Computed values

## Mo solute at the fcc Rh Σ7 (321)[$\bar{1}$11] STGB, dopant on Rh site, 3.7 dopant atoms/nm²
r2SCAN results
remark: the solute's site lies off the boundary plane
minimum Mo-Rh distance: 2.59 Å
Bader charge on the molybdenum solute: 1.05 e
dilation normal to the GB plane relative to the clean GB: 0.03 Å